DFT results

PBEsol on r2SCAN+rVV10 geometries predicts that a KNbO₃(001) thin-film capacitor (polar tetragonal P4mm phase) with Rh-terminated RhAl(001) electrodes at zero bias (short circuit) (17 cation planes with KO outermost, RhAl (structure type CsCl) strained to the film's in-plane cell, sharp-interface monodomain model) (remark: not checked against measurements; the electrode is strained by up to 5.6%; carriers spilled into the film in r2SCAN+rVV10, so barriers and fields reflect a pinned band edge, not the interface) has an out-of-plane electric field in the film (negative if it opposes the polarization) of -2.5 MV/cm. r2SCAN+rVV10 gives a t-ZrO₂ (001) slab in vacuum (P42/nmc, 6 cation layers) (top and bottom surfaces each with 3 H₂O added per 26 Å², Miller indices of the 3.6 × 3.6 × 5.2 Å cell) (remark: not checked against measurements; the film left that phase as it relaxed, and what it became depends on the search; some molecules are loosely bound and turn easily; sensitive to the arrangement of H) a mean bond length in cation layer 1 (counted from the face with the higher vacuum level) of 2.119 Å, a mean bond length in cation layer 2 (counted from the face with the higher vacuum level) of 2.125 Å, a mean bond length in cation layer 3 (counted from the face with the higher vacuum level) of 2.129 Å, a mean bond length in cation layer 4 (counted from the face with the higher vacuum level) of 2.130 Å, a mean bond length in cation layer 5 (counted from the face with the higher vacuum level) of 2.142 Å and a mean bond length in cation layer 6 (counted from the face with the higher vacuum level) of 2.131 Å. PBEsol + Boltzmann transport with a constant mean free path gives AuPb₃ (space group I4̄2m) (cell and coordinates from the r²SCAN meta-GGA) (remark: the same calculation in r2SCAN missed its lab check) an apparent carrier density from the size of the mean Hall coefficient at 295 K of 9.10 ×10²² cm⁻³ and a Hall mobility at 295 K per nm of mean free path of 0.336 cm²/(V s). harmonic transition-state theory on optB88-vdW//rev-vdW-DF2 gives the reaction CH* → C* + H* on Al-terminated Al3Ta(110) (remark: the same calculation in rev-vdW-DF2 missed its lab check on barriers) a log10 of the forward rate constant in s⁻¹ (200 °C) of -5.0, a log10 of the forward rate constant in s⁻¹ (300 °C) of -1.8, a log10 of the forward rate constant in s⁻¹ (400 °C) of 0.5 and a log10 of the backward rate constant in s⁻¹ (300 °C, per site at unit coverages) of 7.8. ωB97M-V//ωB97X-D3(BJ) predicts that the gas-phase dissociation Mo(NtBu)Br2⁺ → MoBr2 + NtBu⁺ (rearranged) (remark: not checked against measurements) has a dissociation energy at 0 K of 2.90 eV. DFT-r2SCAN gives the V_{Si} defect in zircon-type HfSiO₄ (overall spin moment 2 μB when the defect charge is 0, 1 μB when it is -1) (remark: the same atoms are lower as another defect; such values missed their lab check) an emission width at 0 K (electron capture at charge 0) of 0.63 eV. ωB97M-V/SMD//B3LYP-D4 predicts that the first intermediate in the aqueous cleavage of the Si-O bond of Si(OH)3-OAl(OH)3⁻ (a cluster model of a silicate of Al) by OH⁻ (3 further explicit waters, etchant at 1 mol/L, associative path; at this point: adduct) (remark: continuum solvation is poor at so high a charge) has a Si-O Wiberg bond order (bond to the leaving group) of 0.74, an intrinsic atomic orbital charge on the central Si of 1.85 e and an intrinsic atomic orbital charge on the leaving O of -1.08 e. DFT-r2SCAN gives W substituting for Mo at the (112)[1-10] symmetric tilt grain boundary in C11b MoSi2 (one solute atom per 0.82 nm²) (remark: not checked against measurements) a Rice-Wang change in the work of separation per solute atom (negative if embrittling) (solute at its most stable site on either fracture surface) of 0.04 eV, a change in the work of separation per area (solute at its most stable site on either fracture surface) of 0.01 J/m² and a free-surface segregation energy from a substitutional site in bulk MoSi2 (negative if bound) (solute at its most stable site on either fracture surface) of 0.01 eV. DFT-HSE06 predicts that Pt migration by the interstitial mechanism in wurtzite GaN (space group P63mc) (path: the lowest for long-range travel within one plane, charge 0) (remark: not checked against measurements) has a lowest principal value of the saddle's elastic dipole less the ground state's orientation average (positive if it expands the crystal) of -5.4 eV, a middle principal value of the saddle's elastic dipole less the ground state's orientation average (positive if it expands the crystal) of -0.8 eV and a highest principal value of the saddle's elastic dipole less the ground state's orientation average (positive if it expands the crystal) of 9.8 eV. DFT-r2SCAN gives Se on O's site in ZnInGaO4 (space group R3m) (on the 3a site with 1 Ga + 3 Zn neighbours at a mean 1.98 Å) a distance from the Se atom to its nearest neighbour, Zn (charge 0) of 2.31 Å and a displacement of the Se atom from the lattice site (charge 0) of 0.26 Å. HSE06 on r2SCAN geometries predicts that a Ga atom (bonded to 4 O; 2.86 Å from the defect) at an O vacancy holding two H (charge 0; as two H on metals; the missing O was bonded to 3 Ga; nearest metals Ga at 1.7 Å, Ga at 1.9 Å, Ga at 2.1 Å, Ga at 2.9 Å and Ga at 3.2 Å) in amorphous Ga₂O₃ (remark: such values missed their lab check; a learned potential made the glass) has a quadrupole coupling C_Q of ⁷¹Ga of 26.3 MHz. DFT-HSE06 predicts that oxygen vacancy near the a-Al₂O₃/a-SiO₂ interface (at a depth of 0.1 Å in amorphous SiO₂ from interface 2, with 1 Al and 1 Si nearest neighbors) (remark: one site in one model; a nearby site is lower; a lower state of another sort isn't counted; includes a wider rearrangement of the stack; not converged with the cell's size; this method missed its lab check; includes rebonding) has a mass-weighted displacement ΔQ between the charge states (+2/0) of 23.3 amu^½ Å. ωB97X-D3(BJ) predicts that gaseous GeCl3 (name: trichlorogermyl radical) has a Ge-Cl distance (center to ligand) of 2.140 Å and a Cl-Ge-Cl angle of 108 degrees. r2SCAN+rVV10 predicts that one Bi atom on free-standing monolayer 1H-WSe2 with one Se vacancy in the upper face (where it lands from below) (remark: this method missed its lab check) has a height above the sheet's mid-plane of -4.85 Å. scalar-relativistic CCSD(T) predicts that an isolated pair of neutral H and Na atoms (lowest electronic state found, relative to the separate atoms) (remark: not checked against measurements) has an interaction energy (0.6 Å apart) of 20.86 eV, an interaction energy (0.7 Å apart) of 14.17 eV, an interaction energy (0.8 Å apart) of 9.749 eV, an interaction energy (0.9 Å apart) of 6.479 eV, an interaction energy (1 Å apart) of 3.995 eV and an interaction energy (1.1 Å apart) of 2.128 eV. B2GP-PLYP-D3(BJ)//ωB97X-D3(BJ) gives the CHF₂CF₂⁻ + CH₂F⁺ ion-pair channel of gas-phase CHF₂CF₂CH₂F under electron impact (parent molecule: 1,1,2,2,3-pentafluoropropane) (remark: not checked against measurements) a thermochemical threshold energy at 0 K of 11.42 eV. DFT-r2SCAN predicts that substitutional Cl on the Ru site at the RuAl(110)/Ti(0001) coincidence interface (one solute atom per 1.26 nm², with Ti strained -2.2% and -4.2% to fit a 10:18 surface-cell match at 5.3° rotation) (remark: not checked against measurements; an idealized interface, with no sites tried inside the Ti; a lower structure may exist; a lower, rearranged form isn't counted) has a segregation energy from a substitutional site in bulk RuAl (negative if bound) (most stable site) of -1.28 eV. ωB97X-D3(BJ) gives gaseous Mo(EtCp)H2⁻ (quintet, anion of: (ethylcyclopentadienyl)dihydridomolybdenum) (remark: a ground state's spin is unsure) a Hirshfeld charge on the Mo atom of 0.06 e, a Hirshfeld charge on the ethylcyclopentadienyl ligand of -0.53 e, a Hirshfeld charge on each lone H on the central Mo of -0.27 e, a Hirshfeld spin population on the Mo atom of 3.52, a Hirshfeld spin population on the ethylcyclopentadienyl ligand of 0.37 and a Hirshfeld spin population on each lone H on the central Mo of 0.06. LAK on r2SCAN geometries gives an O atom (bonded to 2 Ga and 1 Zn; 3.41 Å from the defect) at an O vacancy holding one H (charge +1; as H on metal; the missing O was bonded to 2 Ga and 2 Zn; nearest metals Zn at 1.6 Å, Zn at 1.9 Å, Ga at 3.1 Å, Zn at 3.1 Å and Ga at 3.2 Å) in a-Ga-Zn-O (cation ratio Ga:Zn = 1:1) (remark: such values missed their lab check; a learned potential made the glass; includes a lasting rearrangement of the glass) a quadrupole coupling C_Q of ¹⁷O of 4.75 MHz. RPBE//rev-vdW-DF2 gives Ru(cyclo[CCHCHCHCHCH]) adsorbed on Ru(0001) (remark: the same calculation in rev-vdW-DF2 missed its lab check) a formation energy (against Ru(s), CH4(g) and H2(g)) of 8.31 eV. DFT-r2SCAN gives a substrate-free layer, 0.8 nm thick, parallel to the (100) plane of CuAl₂ (space group I4/mcm) (8-layer slab, Al-terminated on both sides, outermost Al–Al interlayer spacing 1.09 Å before relaxation, transport along [001] at 300 K) (remark: not checked against measurements) a ballistic conductance per width (Fermi level shifted by -0.2 eV) of 8.89 G₀/nm, a ballistic conductance per width (Fermi level shifted by -0.1 eV) of 8.48 G₀/nm, a ballistic conductance per width (Fermi level shifted by +0.1 eV) of 8.22 G₀/nm and a ballistic conductance per width (Fermi level shifted by +0.2 eV) of 9.48 G₀/nm. r2SCAN with semicore states gives an O atom (bonded to 2 Ga and 1 Zn at 1.81 to 2.00 Å) in amorphous multicomponent oxide with In, Ga and Zn cations in a mole ratio of 1:2:1 (quenched, defect-free, sample ID 1) (remark: such values missed their lab check; a learned potential made the glass) a quadrupole coupling C_Q of ¹⁷O of 6.03 MHz. ωB97M-V/SMD//B3LYP-D4 with no outer waters gives the aqueous conversion of [Ru(OH)4(H2O)2]⁻ (octahedral, doublet) to [Ru(OH)4]⁻ (square planar, quartet) (water gained or lost referenced to the liquid) (remark: not checked against measurements) a standard Gibbs energy change at 25 °C of -3.0 kJ/mol. transition-state theory on optB88-vdW//r2SCAN+rVV10 predicts that the reaction O-H* + HfCp2Cl2 → O-Hf(C5H5)2Cl* + HCl (HfCp2Cl2 = dichlorobis(cyclopentadienyl)hafnium) at a full inhibitor layer of acetic acid (bound by AcOH + OH* → C2H3O2* + H2O; 3.4 per nm²) on OH-terminated amorphous SiO₂ (4.1 OH nm⁻²) (cell footprint 1.45 nm², gas pressure set to 10 Pa) (remark: not checked against measurements; a spectator ligand has slipped on or left its metal; an unconfirmed saddle; one patch of a glass that a learned potential made; the slab has a lower form; with estimated vibrations) has a log10 of the rate constant of the reaction from the adsorbed state in s⁻¹ (250 °C) of -14.5. PBE0-D3(BJ)//ωB97X-D3(BJ) gives gaseous ZrFCl (name: chlorofluorozirconium) (remark: not checked against measurements) an adiabatic ionization energy of 7.22 eV and a vertical electron affinity of 1.05 eV. DD-PBE0 gives O_i in a-In-Ga-O (In:Ga = 1:2) (peroxide configuration when the defect charge is 0, one O coordinated by two Ga (1.97, 1.99 Å), the other by Ga (2.13 Å) and In (2.23 Å)) (remark: a learned potential made the glass; not checked against measurements, and a related check on crystals missed; a single hole may be bound too weakly; one site in one model) a transition level below conduction band (0/-1) of 0.89 eV, a transition level below conduction band (-1/-2) of 1.96 eV, a transition level above valence band (0/-1) of 3.10 eV and a transition level above valence band (-1/-2) of 2.03 eV. ωB97X-D3(BJ) gives gaseous Sb(vinyl)2⁺ (singlet, cation of: divinylantimony) a Hirshfeld charge on the Sb atom of 0.73 e and a Hirshfeld charge on each vinyl ligand of 0.14 e. HSE06 (relaxed in HSE06) + transition-state theory with r2SCAN prefactors predicts that H at an interstitial site in amorphous In-Ga-Zn oxide (In:Ga:Zn = 2:1:2 at. ratio) (realization no. 5 of the 161-atom cell) (remark: a learned potential made the glass; the activation energy is too high, to judge by measurements) has an activation energy of the defect's diffusivity (charge +1, 100 to 400 °C) of 1.38 eV and a log10 of the diffusivity's Arrhenius prefactor in cm²/s (charge +1, 100 to 400 °C) of -1.3. r2SCAN+rVV10 on rescaled rev-vdW-DF2 geometries gives H in place of one Ni atom 4.0 Å below the Ni/Si-terminated NiSi(111) surface (axes b < a < c, H sits at the side of the vacancy, whose formation is included) (remark: the same calculation in rev-vdW-DF2 missed its lab check on pure metals) a substitution energy (H taken from gaseous ½ H2, Ni returned to ferromagnetic solid Ni) of 2.51 eV. HSE06 on r2SCAN geometries predicts that an O atom (bonded to 2 In and 2 Zn; 2.59 Å from the defect) at an O vacancy holding one H (charge +1; as H on metal; the missing O was bonded to 4 In; nearest metals In at 2.1 Å, In at 2.2 Å, In at 2.8 Å, Zn at 3.2 Å and In at 3.2 Å) in a-In-Zn-O (cation ratio In:Zn = 1:1) (remark: such values missed their lab check; a learned potential made the glass; includes a lasting rearrangement of the glass) has a quadrupole coupling C_Q of ¹⁷O of -3.64 MHz. DFT-r2SCAN predicts that an O atom (neighbours Ga at 2.01 Å (which has 4 O), Ga at 2.01 Å (4 O), Zn at 2.06 Å (4 O), Zn at 2.14 Å (4 O); 2.21 Å from the defect) at an O vacancy (charge +2; the missing O was bonded to 1 In, 1 Ga and 2 Zn; nearest metals Zn at 2.1 Å, Zn at 2.2 Å, In at 2.4 Å, Ga at 2.5 Å and In at 3.0 Å) in amorphous multicomponent oxide with In, Ga and Zn cations in a mole ratio of 2:1:3 (remark: not checked against measurements; a learned potential made the glass; without the cell's charged background, about 0.2 eV higher per unit of positive charge; with the core hole its sign may differ) has an initial-state O 1s binding-energy shift (relative to its element's mean in the defect-free film) of 1.27 eV and an initial-state O 1s binding-energy shift (relative to the same atom without the defect) of 0.84 eV. PBEsol on rescaled r2SCAN geometries predicts that a substrate-free layer, 1.09 nm thick, parallel to the (110) plane of Ir (space group Fm3̄m) (at 300 K, for charge transport in the [11̄0] direction in a slab of 8 atomic planes) (remark: not checked against measurements; a lower magnetic state may have been missed; functionals differ widely on its moments) has a ballistic conductance per width (Fermi level shifted by -0.2 eV) of 18.9 G₀/nm, a ballistic conductance per width (Fermi level shifted by -0.1 eV) of 20.1 G₀/nm, a ballistic conductance per width (Fermi level shifted by +0.1 eV) of 23.3 G₀/nm and a ballistic conductance per width (Fermi level shifted by +0.2 eV) of 24.8 G₀/nm.